First-principles data

compound  functional  remark  thermochemical reaction threshold ΔE(0 K) [eV]
the gas-phase dissociative ionization e⁻ + BF(NH3) → B(NH3) + F⁺ + 2 e⁻  B2GP-PLYP-D3(BJ)//ωB97X-D3(BJ)  not checked against measurements  24.61